Calculated properties

We ran PBEsol on InGaAlP$_3$ (space group Cm, #8) and found that its crystallographic density D$_x$ is 3.859 g/cm³, its average nearest-neighbor distance ⟨d$_{NN}$⟩ is 2.385 Å, its a-axis lattice constant is 13.11 Å, its lattice parameter b is 3.948 Å, its unit cell dimension c is 5.599 Å and its β (conventional cell) is 115.3 deg. When Li$_6$InAuS$_4$ (space group R$\bar{3}$, #148) is calculated with PET-OMat-S (machine-learned potential), the formation energy per atom is -0.88 eV/atom. We ran rev-vdW-DF2 on NbSi$_4$CGe$_4$ (space group R3m, #160) and found that its V/N is 19.5 Å³/atom. We ran r2SCAN+D3(BJ) on InAlN$_2$ (space group P3m1, #156) (under biaxial strain of +1.5% in the (0001) plane, other dimensions fixed) and found that its frequency of the lowest Γ-point optical mode (negative values denote imaginary frequencies) is 154.4 1/cm, its one-third of the trace of the high-frequency dielectric tensor is 5.661 and its directionally averaged long-wavelength refractive index is 2.379.